Calculated properties

r2SCAN+rVV10 run on a-Si0.54Al0.24Y0.22O1.332N0.292 (remark: a learned potential made the glass) finished: electronic dielectric constant εel = 2.98, relative permittivity εr (static) = 8.28
HSE run on a-O71.43Ta28.57, Sb_{Ta} defect (remark: this method failed its lab check; a learned potential made the glass) finished: standard deviation of the (+1/0) charge transition level above the VBM across sites = 0.28 eV, standard deviation of the (0/-1) charge transition level above the VBM across sites = 0.36 eV, standard deviation of the (-1/-2) charge transition level above the VBM across sites = 0.60 eV, standard deviation of the (0/-2) charge transition level above the VBM across sites = 0.37 eV
HSE run on a-Al50N50, Co_{Al} defect (remark: this method missed its lab check in oxides; a learned potential made the glass) finished: 1σ site-to-site variation in the vertical trap level above EV, charge state change +1 to 0 = 0.93 eV, 1σ site-to-site variation in the vertical trap level above EV, charge state change 0 to -1 = 0.35 eV, 1σ site-to-site variation in the vertical trap level above EV, charge state change -1 to 0 = 0.22 eV, 1σ site-to-site variation in the vertical trap level above EV, charge state change -2 to -1 = 0.39 eV
r²SCAN run on amorphous W60Zr26Ta14 alloy (at.%) (remark: a learned potential made the glass) finished: constant-volume specific heat (harmonic approximation, 500 K) = 0.154 J g⁻¹ K⁻¹, constant-volume specific heat (harmonic approximation, 600 K) = 0.155 J g⁻¹ K⁻¹